Simulation summary

Calculations on monoclinic Ti2WMoC4 (space group #12) (under biaxial strain of +2% in the (001) plane) with DFT-r2SCAN yield a volume of 10.5 Å³/atom.
With DFT-PBEsol, we obtain for orthorhombic Pb3HfTi2O9 (space group #25) a volume of 13.1 Å³/atom.
Calculations on rhombohedral Hf8C5 (space group #166) with DFT-PBEsol yield a volume of 15.0 Å³/atom.
With HSE06+D3(BJ)-ATM, we obtain for LuSiGeNbO8 (space group I-4m2) (at 4 GPa) a calculated band gap of 4.49 eV.
Calculations on monoclinic KCrP2S7 (space group #5) with DFT-HSE06 yield a net magnetic moment of 0.27 μB/atom.
Calculations on rhombohedral Li8WO6 (space group #148) (under biaxial strain of -1.5% in the (0001) plane) with DFT-PBEsol yield a strain normal to the (0001) plane of 1.099 %.
With DFT-PBE, we obtain for Sn3Bi2 (space group P-3m1) a density of 7.567 g/cm³, a mean distance to the nearest neighbour of 3.219 Å, a lattice constant a of 5.299 Å, a lattice constant c of 6.986 Å and a mean distance from the Sn site to its first shell of neighbours of 3.271 Å.
Calculations on monoclinic MnFePt2Ni4 (space group #12) (+2.25% uniaxial strain parallel to [001]) with MACE-MPA-0 (machine-learned potential) yield a volume of 12.9 Å³/atom.
With DFT-PBEsol, we obtain for monoclinic Ge6SSe3Te2 (space group #6) a density of 5.816 g/cm³, a mean distance to the nearest neighbour of 2.684 Å, a lattice constant a of 6.901 Å, a lattice constant b of 3.978 Å, a lattice constant c of 9.984 Å and a β of the conventional cell of 90.19 °.
In the lab, unstrained HgBa2CuO4 (P4/mmm) shows a = 3.878, c = 9.507 Å. Calculations on HgBa2CuO4 (space group P4/mmm) (-1.5% biaxial strain in the (001) plane) with DFT (LDA) yield a lattice constant a of 3.745 Å, a lattice constant c of 9.527 Å, a density of 7.490 g/cm³, a mean distance to the nearest neighbour of 2.100 Å, a shortest distance from O to its first shell of neighbours of 1.873 Å and a longest distance from O to its first shell of neighbours of 1.954 Å.
With DFT-PBEsol, we obtain for trigonal TiSi3C4 (space group #156) (with the lattice vectors of ZrSi3C4) a calculated smallest direct gap of 1.046 eV.
Calculations on CuAu-ordered In0.5Ga0.5Sb with DFT-r2SCAN yield a shear modulus (Hill average) of 26.15 GPa, a Young's modulus (Hill average) of 66.11 GPa, an elastic constant C11 of 84.78 GPa, an elastic constant C12 of 20.07 GPa, an elastic constant C13 of 34.54 GPa and an elastic constant C33 of 72.31 GPa.